Computed values

tetragonal HfPt5Pb2 [I4/mmm] by DFT (LDA) (remark: doubtful: it includes the strain energy of another functional's geometry) -> mixing enthalpy with respect to Pm-3m Hf3Pb and Pm-3m Pt3Pb -168.9 meV/atom
HfPt2Pb [P4/mmm] by DFT-r2SCAN (remark: doubtful: the cell and its end members may not have kept one structure) -> mixing enthalpy with respect to Pm-3m Hf3Pb and Pm-3m Pt3Pb -349.6 meV/atom